DFT results

DFT (r2SCAN) gives V_Au^0 (13-fold site) in Ga2CuAu4 in Pbam (28-atom cell) a mean radial displacement of the defect's first coordination shell (positive outward) of -0.076 Å and a largest atomic shift in the host crystal of 0.176 Å.

r2SCAN+rVV10 predicts that HfTe5 in Cm (remark: doubtful: it includes the strain energy of another functional's geometry) has a ΔE_f of -0.5 eV per atom.

DFT (PBEsol) gives Ir_Mg in antifluorite Mg2Ge (1 in 32) (remark: doubtful: the moment doesn't fit the electron count, so bands are partly filled on this k-mesh) a calculated gap between the highest occupied and lowest unoccupied levels of 0.000 eV.

hybrid DFT (HSE06) predicts that the (10-10) face of MnNbAs in P-62m (5.6 Å film) (remark: not the ground state; doubtful: it includes the strain energy of another functional's geometry) has a surface formation energy of 1.4 J m-2.

DFT (PBEsol) predicts that RbCuF3 in Cmmm has a density of electronic states g(E) within roughly 0.4 eV on either side of the Fermi level of 0.297 states/eV per atom.

DFT (r2SCAN) gives Ga5As4Sb in Cm a unit-cell parameter a of 7.048 Å, a cell parameter along the b axis of 4.082 Å and a c of 16.81 Å.

HISS gives the (100) face of AgYS2 in C2 (6.6 Å film) a calculated energy band gap of 3.6 eV.

hybrid DFT (HSE06) gives CaSr2Ba3 in Pm a ΔE_f of 0.0 eV per atom.

HSE03 predicts that the (10-10) face of AgRbF2 in R-3m (5.9 Å film) has an ionization potential (IP) of 5.7 eV.

DFT (r2SCAN) predicts that P substituting for O (next to 1 V) in α-Sr2VO4 in I4/mmm (1 in 20) has a unit-cell parameter a of 3.841 Å, a c of 12.89 Å, an average distance from the dopant site to its nearest neighbor of 2.227 Å and a ΔV_atom/V_atom of 3.972 %.

DFT-LDA gives the (11-20) surface of BaIrGaO6 in P312 (10.4 Å film) an ionization potential (IP) of 5.7 eV.

DFT (PBEsol) gives the (110) face of Cu3Ag2Pt in Pmmm (8.8 Å film) a surface formation energy of 1.3 J m-2.

hybrid DFT (HSE06) gives Ga8P6AsSb in Amm2 a calculated widest band gap in the vicinity of the Fermi level of 1.540 eV and a calculated gap between the highest occupied and lowest unoccupied levels of 1.540 eV.

DFT (PBEsol) predicts that V_As^0 in Pd2LaCaAs2 in P-3m1 (24-atom cell) (remark: doubtful) has a density of electronic states g(E) within roughly 0.4 eV on either side of the Fermi level of 0.360 states/eV per atom.

MACE-MPA-0 (machine-learned potential) gives Y2La3Mg in P4/mmm a G_VRH of 16.81 GPa, an aggregate Young's modulus Y (VRH) of 42.90 GPa, a C11 of 53.52 GPa, a C12 of 15.64 GPa, a C13 of 28.47 GPa and a C33 of 35.69 GPa.

DFT (PBEsol) predicts that RhBa4O6 in I4/mmm has a density of electronic states g(E) within roughly 0.4 eV on either side of the Fermi level of 0.359 states/eV per atom.

GFN1-xTB (tight binding) predicts that C substituting for S in 1T-NbS2 in P-3m1 (12.5% C) (remark: doubtful: it relaxed to a cell whose proportions differ from the given one's by over 8%) has a density of electronic states g(E) within roughly 0.4 eV on either side of the Fermi level of 0.819 states/eV per atom.

PBEsol+D3(BJ) predicts that Na_Ca in MgCa2BaSi2O8 in P-3 (1 in 6) has a net μ_spin per cell of 0.999 Bohr magnetons and a largest on-site spin moment of 0.159 Bohr magnetons.

MACE-MPA-0 (machine-learned potential) predicts that the (100) face of SnCd2O4 in C2/m (10.0 Å film) has a surface formation energy of 0.5 J m-2.

DFT (r2SCAN) gives Sb4O2S2TeSe in Cm (remark: doubtful) an orientationally averaged effective hole mass (harmonic average) of 0.497 m₀.

DFT (r2SCAN) gives V_Ni^0 in Cu5NiPt2 in Pbam (32-atom cell, from the pure elements) an energy of formation of 0.9 eV.

DFT (PBEsol) predicts that Y_Eu in Mg2EuSb2 in P-3m1 (1 in 6) (remark: doubtful) has a density of electronic states g(E) within roughly 0.4 eV on either side of the Fermi level of 1.015 states/eV per atom.

hybrid DFT (HSE06) predicts that the (11-20) surface of ZrTi2VN4 in R-3m (7.5 Å film) has a calculated energy band gap of 0.0 eV.

MACE-MPA-0 (machine-learned potential) gives NiY6SiGe in P-6 a shear sound speed (polycrystalline) of 2.083 km/s and a Debye temperature (elastic) of 238.7 K.